DFT results

rev-vdW-DF2 gives CH adsorbed on the Si-terminated Mo3Si(110) surface pre-covered by 11.8 N nm⁻² (1.35 nm² surface supercell) (remark: this method missed its lab check on clean surfaces; the surface itself rearranges; the layer rearranges into a higher form than its reference, and a lower one may exist; the layer has a lower arrangement that the search missed; may include a further rebuilding of the surface) an energy of formation from CH4(g) and H2(g) of 0.79 eV and a ΔE_ads relative to the clean surface (positive = weaker adsorption) of -0.50 eV.